## gas-phase ion-pair formation e⁻ + nBuOH → CH3CH2CH2CH2O⁺ (rearranged) + H⁻ + e⁻, parent molecule: 1-butanol
B2GP-PLYP-D3(BJ)//ωB97X-D3(BJ) results
remark: not checked against measurements
thermochemical threshold at 0 K: 9.85 eV

## the gas-phase silylation Ir(acac)(cod) + Si2H6 → Ir(SiH3)(cod) + SiH3OC(CH3)(CHC(CH3)(O)), acac: acetylacetonate, cod: 1,5-cyclooctadiene
ωB97X-D3(BJ) results
length of the newly formed Ir–Si bond in the first product: 2.38 Å
Mayer's bond order for the new iridium-silicon bond in the first-listed product: 0.93
charge on Ir in the first product from Hirshfeld population analysis: 0.15 e